{"compound": "rhombohedral Cu3Zr2Si", "space_group": "#166", "system": "using the Zr2Rh3Si cell parameters", "method": "GGA-PBEsol", "density of electronic states g(E) within roughly 0.2 eV on either side of the Fermi level [states/eV per atom]": 0.788, "spin polarisation near the Fermi level [%]": 0.97, "largest on-site spin moment [Bohr magnetons]": 0.578, "intraband plasma frequency ω_p (isotropic average) [eV]": 3.526, "ħω_p,ab [eV]": 3.305, "bare c-axis plasma frequency ω_p,c [eV]": 3.931}
{"compound": "MgSiF6", "space_group": "Fm-3m", "method": "SevenNet-0 (machine-learned potential)", "volume [A^3/atom]": 12.7}
{"compound": "monoclinic Zn6Te5S", "space_group": "#8", "system": "biaxially strained by -1% in the (001) plane", "method": "rVV10", "computed min. direct gap [eV]": 0.715}
{"compound": "rhombohedral IrCoGe2Si2", "space_group": "#166", "method": "GGA-PBEsol", "remark": "without LO-TO splitting", "top zone-centre optical mode [cm-1]": 324}
{"compound": "monoclinic Pt2ZrS2Se4", "space_group": "#8", "method": "r2SCAN+SOC", "computed bandgap [eV]": 0.74}
{"compound": "In3GaP2Sb2", "space_group": "C2", "system": "+3% biaxial strain in the (100) plane", "method": "GW (G0W0@r2SCAN)", "computed min. direct gap [eV]": 0.469}
{"compound": "SrFeCoSi2", "space_group": "I-4m2", "method": "PET-OMat-S (machine-learned potential)", "volume [A^3/atom]": 16.9}
{"compound": "tetragonal ordered Ba0.8Sr0.2O", "space_group": "#87", "method": "SOGGA", "⟨ε_∞⟩": 4.260, "directionally averaged long-wavelength refractive index": 2.064, "optical anisotropy Δn (n_e − n_o)": 0.004}
{"compound": "tetragonal CrWNb4", "space_group": "#123", "method": "SCAN+rVV10", "computed bandgap [eV]": 0.00}
{"compound": "Mo3B4", "space_group": "Immm", "method": "RPA@r2SCAN", "formation enthalpy [eV per atom]": -0.42}
{"compound": "hexagonal SnSTe", "space_group": "#187", "system": "using the TiSTe cell parameters", "method": "GGA-PBEsol", "density of electronic states g(E) within roughly 0.2 eV on either side of the Fermi level [states/eV per atom]": 0.466}
{"compound": "trigonal Ir2YMgGe2", "space_group": "#164", "method": "HSE", "volume [A^3/atom]": 17.4}